Calculated properties

Calculations on the etch step (*O)3Sn(OH) + HF(g) → (*O)3SnF + H2O(g) (HF replacing OH; Sn in place of the reacting Si atom) on hydroxylated (101) face of α-cristobalite (SiO2) bearing 4.9 Q³ silanols per nm² (1.63 nm² cell) with HSE06-D3(BJ)//r²SCAN+rVV10 yield a calculated gap of the thin slab with its surface states (before the step) of 6.24 eV, a highest occupied level of the slab (before the step, relative to vacuum) of -9.16 eV, a lowest unoccupied level of the slab (before the step, relative to vacuum) of -2.92 eV, a calculated gap of the thin slab with its surface states (after the step, with any gaseous product gone) of 6.22 eV, a highest occupied level of the slab (after the step, with any gaseous product gone, relative to vacuum) of -9.18 eV and a lowest unoccupied level of the slab (after the step, with any gaseous product gone, relative to vacuum) of -2.96 eV.
Calculations on an ordered monolayer of the amine C8H19N (R-NH2 → RNH2*, R = octyl) on unmodified copper (100) (5.26 molecules per nm², 2 per cell) with optB88-vdW on rev-vdW-DF2 geometries (remark: not checked against measurements; noisy by about 0.05 eV) yield a work function of the uncoated surface of 4.84 eV.
Calculations on an MFM capacitor at V = 0 (film: Pca21 Hf0.5Zr0.5O2 (001), both electrodes: TiN (111) with Ti termination) (8 cation planes thick, ordered alloy, rock-salt TiN strained to fit the film, abrupt single-domain model, polarization counted from cubic fluorite, with 1/2 O added for each outermost cation at its top interface, polarized away from the top interface) with spin-polarized r²SCAN+rVV10 on geometries relaxed without spin (remark: the same calculation in HSE06 missed its lab check; the film became distorted at an interface) yield an electron barrier (interface that the polarization points away from) of 0.65 eV, an electron barrier (interface that the polarization points toward) of 0.51 eV, a hole barrier (interface that the polarization points away from) of 3.94 eV and a hole barrier (interface that the polarization points toward) of 4.07 eV.
With B2GP-PLYP-D3(BJ)//ωB97X-D3(BJ), we obtain for gas-phase NH2⁺ formation via e⁻ + GeH(NH2) → GeH + NH2⁺ + 2e⁻ (remark: not checked against measurements) a thermochemical threshold energy at 0 K of 14.84 eV.
Calculations on an O atom (bonded to 3 In and 1 Zn at 1.99 to 2.27 Å) in amorphous ternary oxide containing indium and zinc in a mole ratio of 5 to 1 (defect-free, quenched sample 2) with r²SCAN with semicore states (remark: such values missed their lab check; a learned potential made the glass) yield a quadrupole coupling C_Q of ¹⁷O of 2.19 MHz.
With RPBE, we obtain for Cu_3 supported on the 0.5 ML (2×1) phase of O chemisorbed in the threefold hollows of Mo(110) (unreacted with the surface) (remark: the same calculation in r2SCAN+rVV10 missed its lab check) an energy of the heaped or upright form less the flat-lying form of 0.92 eV.
With PBE0-D3(BJ)/SMD//B3LYP-D4, we obtain for HF2⁻-induced splitting of Ga(OH)2(H2O)-AsH2 (GaAs model cluster) at its Ga–As bond under aqueous conditions (3 further explicit waters, etchant at 1 mol/L, a path on which the metal first binds the new group) (remark: this method missed its lab check; the metal has fewer neighbors than in many solids, so may react far more easily than its film; the metal may hold too few waters; ωB97M-V's barriers on metals are below measured ones) a Gibbs energy barrier at 25 °C (largest rise from the reactants or any minimum reached first, even off the path) of 78.2 kJ/mol and a log10 of the Eyring rate per bond in s⁻¹ (25 °C, 1 mol/L of etchant) of -0.9.
Calculations on amorphous quaternary Al-Sn-Zn-O oxide, Al:Sn:Zn = 1:2:4 by atom count with r2SCAN (remark: a learned potential made the glass; not checked against measurements) yield a share of Zn atoms with coordination number 3 of 2 %, a share of Zn atoms with coordination number 4 of 66 %, a share of Zn atoms with coordination number 5 of 30 % and a share of Zn atoms with coordination number 6 of 2 %.
With HSE06, we obtain for a potassium dopant on a gallium site (K_Ga) in beta-gallium oxide (on the 4i site with 6 O neighbours at a mean 2.00 Å) (remark: the host's gap may be too narrow) a transition level above valence band (0/-1) of 0.64 eV and a transition level below conduction band (0/-1) of 3.59 eV.
Calculations on a Zn atom (neighbours O at 1.86, 1.87 and 1.92 Å; nearest metal Zn at 3.08 Å; 2.21 Å from the defect) at an O vacancy (charge +2; the missing O was bonded to 1 In, 1 Ga and 1 Zn; nearest metals In at 2.1 Å, Zn at 2.2 Å, Ga at 2.4 Å, Zn at 2.9 Å and Zn at 3.0 Å) in amorphous InGaZnO4 with LAK ΔSCF on r²SCAN geometries (remark: not checked against measurements; a learned potential made the glass; without the cell's charged background, about 0.2 eV higher per unit of positive charge) yield a core-level Zn 2p binding-energy shift (relative to its element's mean in the defect-free film) of 0.50 eV.
Calculations on the carbon-antimony pair (C_i–Sb_Si) in diamond cubic silicon (charge +1, Cs symmetry) with HSE06 at r²SCAN's lattice yield a mean distance from C to 2 Si neighbours (for the defect's C, 64-site cell, one k-point) of 1.748 Å.
With r²SCAN on HSE06 geometries, we obtain for a nitrogen dopant on an oxygen site (N_O) in m-zirconia (charge 0, spin 1/2, on the O site with 3 Zr at a mean 2.09 Å, about C1 symmetry, nucleus: Zr with 6 O at 2.05 to 2.27 Å and 1 N at 2.12 Å, 2.12 Å from the atom with the most spin) (remark: this charge is never the stable one; the isotropic part is numerically unsure by about 3 MHz; the isotropic part lacks core polarization; in a test radical the isotropic part was over 25% off the all-electron value) an isotropic ⁹¹Zr hyperfine coupling a of 14.8 MHz.
With HSE06, we obtain for the nitrogen-chlorine pair (N_S–Cl_S) in 2H-tungsten disulfide (2H polytype, at the measured lattice, charge 0, C3v symmetry, local vibrational mode: the 2nd highest of 3) a harmonic wavenumber of 591 cm-1.
Calculations on wurtzite ZnO with Na on 4.17% of the cation sites and Al on 4.17% of the cation sites (stress-free, one quasi-random Zn44Na2Al2O48 cell) with r²SCAN+rVV10 (remark: not checked against measurements) yield an electromechanical coupling kt² of 8.7 %.
With rev-vdW-DF2//r²SCAN+rVV10, we obtain for the reaction Ru(acac)2(CO)2 → C12H13O6Ru* + H* (by C-H scission; Ru(acac)2(CO)2 = bis(acetylacetonato)dicarbonylruthenium) on bare Ru(0001) slab (1.57 nm² cell) (remark: not checked against measurements) a reaction energy (from the separated reactants to the adsorbed products, with the surface annealed) of -3.51 eV.
Calculations on the NbBr4 + CH3Br abstraction channel of the gas-phase NbBr5 + CH3 reaction with ωB97M-V//ωB97X-D3(BJ) (remark: this method missed its lab check on transition metals' reaction enthalpies) yield a reaction enthalpy at 298 K of -111.2 kJ/mol, a Gibbs energy of reaction at 100 °C and 1 bar of -118.9 kJ/mol, a Gibbs energy of reaction at 200 °C and 1 bar of -120.2 kJ/mol, a Gibbs energy of reaction at 300 °C and 1 bar of -121.1 kJ/mol and a Gibbs energy of reaction at 400 °C and 1 bar of -121.8 kJ/mol.